Simulation summary

compound & symmetry & case & functional & remark & result \\
\hline
zincblende gallium antimonide & - & Br$_{\mathrm{Sb}}$ & HSE & an unsure finite-size correction; spin-orbit coupling matters here, and is left out & double donor level (+2/+1) above E$_v$ 0.57 eV; double donor level (+2/+1) below E$_c$ 0.31 eV \\
diamond cubic silicon & - & Cr$_{\mathrm{i}}$-Au$_{\mathrm{Si}}$ complex, spin magnetic moments of 2 and 3 μB in charge states +1 and 0, respectively & r²SCAN & may be a broken-symmetry spin state; this method missed its lab check & donor level (+1/0) above E$_v$ 0.12 eV; donor level (+1/0) below E$_c$ 0.65 eV \\
Mg$_3$CdTe$_4$ & P$\bar{4}$3m, no. 215 & Sc$_{\mathrm{Mg}}$, atomically ordered alloy & HSE & spin-orbit coupling matters here, and is left out; less sure for a partly filled d or f shell; the host's gap may be too narrow; this method missed its lab check & donor level (+1/0) above E$_v$ 2.15 eV; donor level (+1/0) below E$_c$ 0.61 eV \\
hafnia & Pca2$_1$, no. 29 & Al$_{\mathrm{Hf}}$, spin magnetic moments of 2 and 1 μB in charge states +1 and 0, respectively & r²SCAN & the same atoms are lower as another defect; one charge would lose its carrier to a band; the host itself traps this carrier about as well; this method missed its lab check & donor level (+1/0) above E$_v$ -0.15 eV; donor level (+1/0) below E$_c$ 5.08 eV \\
zincblende boron nitride & - & v$_{\mathrm{B}}$, overall spin moment 2 μB when the defect charge is +1, 3 μB when it is 0, metastable arrangement when it is +1 & HISS & may be a broken-symmetry spin state; this method missed its lab check & donor level (+1/0) above E$_v$ 0.75 eV; donor level (+1/0) below E$_c$ 5.90 eV \\
HfZrO4 & P-1 & interstitial W, an ordered alloy & DD-RSH-CAM & a lower state may be missing; spin-orbit coupling matters here, and is left out; less sure for a partly filled d or f shell; this method missed its lab check & transition level (0/-2) above E$_v$ 5.73 eV; transition level (0/-2) below E$_c$ 0.80 eV \\
zincblende gallium arsenide & - & v$_{\mathrm{Ga}}$-O$_{\mathrm{As}}$ complex, spin magnetic moments of 1 and 0 μB in charge states -1 and -2, respectively & HSE & - & double acceptor level (-1/-2) above E$_v$ 0.49 eV; double acceptor level (-1/-2) below E$_c$ 0.86 eV \\
Zn$_4$SeS$_3$ & P$\bar{4}$3m, no. 215 & Mo$_{\mathrm{i}}$, atomically ordered alloy & DD-RSH-CAM & a lower state may be missing; less sure for a partly filled d or f shell; a charge may not be stable; this method missed its lab check & acceptor level (0/-1) above E$_v$ 3.69 eV; acceptor level (0/-1) below E$_c$ 0.01 eV \\